formula & symmetry & theory & cell volume per atom [Å3/atom] \\
\hline
CrSiTe3 & R-3 & r2SCAN+rVV10 & 27.9 \\
USbN & P4/nmm & r2SCAN+rVV10 & 21.1 \\
TlBa2SbO6 & C2/m & r2SCAN & 14.9 \\
BaCu2Mn2S4 & P2/m & r2SCAN & 22.0 \\